First-principles data

Task: estimate the PET-OMat-S (machine-learned potential) result for In3Al2N4As (R3m, No. 160) (-1% biaxial strain parallel to (10-10)).
Answer: lowest zone-center optical phonon frequency (negative if imaginary) 42.72 1/cm